Computed values

N(CH₃)₂(ads) on RuAl(110), mixed Al–Ru termination, surface cell area 1.01 nm²
functional: optB88-vdW//rev-vdW-DF2
remark: not checked against measurements
average formation energy per adsorbate at a coverage of 1.0 nm⁻², relative to gas-phase CH₄, NH₃ and H₂: 1.21 eV
average formation energy per adsorbate at a coverage of 2.0 nm⁻², relative to gas-phase CH₄, NH₃ and H₂: 1.21 eV
average formation energy per adsorbate at a coverage of 3.0 nm⁻², relative to gas-phase CH₄, NH₃ and H₂: 1.23 eV
average formation energy per adsorbate at a coverage of 3.9 nm⁻², relative to gas-phase CH₄, NH₃ and H₂: 1.23 eV
average formation energy per adsorbate at a coverage of 4.9 nm⁻², relative to gas-phase CH₄, NH₃ and H₂: 1.35 eV
average formation energy per adsorbate at a coverage of 5.9 nm⁻², relative to gas-phase CH₄, NH₃ and H₂: 1.70 eV